DFT results

formula & symmetry & theory & result \\
\hline
Hf4ON & #109 & r2SCAN & ħω_p (intraband, unscreened) 3.66 eV; smallest principal Drude plasma energy ħω_p 2.93 eV; lowest-energy plasmon 16.76 eV; percentage of solar radiation absorbed by an opaque slab 50 %; visible light transmission (VLT) through a 10 nm film 35 %; width of the energy range where the principal components of Re ε differ in sign 0.00 eV \\
ordered YIn0.5Al0.5 & #123 & r2SCAN & ħω_p (intraband, unscreened) 3.54 eV; smallest principal Drude plasma energy ħω_p 3.33 eV; lowest-energy plasmon 12.90 eV; −Re(ε)/Im(ε) at a wavelength of 633 nm 0.15; percentage of solar radiation absorbed by an opaque slab 40 %; visible light transmission (VLT) through a 10 nm film 18 % \\
NbWB2 & Pmc21 & r2SCAN & ħω_p (intraband, unscreened) 5.80 eV; smallest principal Drude plasma energy ħω_p 5.46 eV; −Re(ε)/Im(ε) at a wavelength of 633 nm 0.04; percentage of solar radiation absorbed by an opaque slab 38 %; visible light transmission (VLT) through a 10 nm film 25 %; width of the energy range where the principal components of Re ε differ in sign 0.00 eV \\
FeMn2Ta3 & #123 & r2SCAN & ħω_p (intraband, unscreened) 3.99 eV; smallest principal Drude plasma energy ħω_p 3.89 eV; lowest-energy plasmon 22.23 eV; percentage of solar radiation absorbed by an opaque slab 44 %; visible light transmission (VLT) through a 10 nm film 12 %; width of the energy range where the principal components of Re ε differ in sign 0.00 eV \\